Simulation summary

Formula, Symmetry, System, Theory, Remark, top zone-centre optical mode [cm⁻¹]
orthorhombic Ta3W3Mo2, Immm, -, EAM (force field), without LO-TO splitting, 236
orthorhombic HfPtO4, Cmmm, -, SevenNet-l3i5 (machine-learned potential), without LO-TO splitting, 754
cubic Cs2NaFeBr6, Fm-3m, -, PET-OMat-S (machine-learned potential), not the ground state; without LO-TO splitting, 172
rhombohedral Cd5Hg2S7, R3m, -, PET-OMat-S (machine-learned potential), without LO-TO splitting, 280
rhombohedral Ce2SeH4, R-3m, -, MACE-MPA-0 (machine-learned potential), without LO-TO splitting, 1115
monoclinic lanthanum oxyorthosilicate, C2/c, +1.5% biaxial strain in the (001) plane, DFT-PBEsol, without LO-TO splitting, 908
Sc3O4Br, P4/mmm, -, MACE-MPA-0 (machine-learned potential), without LO-TO splitting, 578
CsAsCl6, R-3m, -, PET-MAD-S 1.6 (machine-learned potential), without LO-TO splitting, 330
monoclinic ZrSnPt2S8, C2/m, -, PET-OMat-S (machine-learned potential), without LO-TO splitting, 324
trigonal CaYLi2Sn2, P-3m1, -, hybrid DFT (HSE06), without LO-TO splitting, 393
triclinic C7H6N4Se, P-1, -, rVV10, without LO-TO splitting, 3064
tetragonal CaRhFeP2, I-4m2, -, MACE-MPA-0 (machine-learned potential), without LO-TO splitting, 310
rhombohedral Hf6NO, R-3, -, SevenNet-0 (machine-learned potential), without LO-TO splitting, 448
rhombohedral CsLiInBi, R3m, -, PET-OMAD-S (machine-learned potential), without LO-TO splitting, 324
tetragonal V4Fe2NiPtSn4, I-4, -, DFT-PBEsol, without LO-TO splitting, 286
XeF4, I4/m, at 4 GPa, r2SCAN+D3(BJ), without LO-TO splitting, 542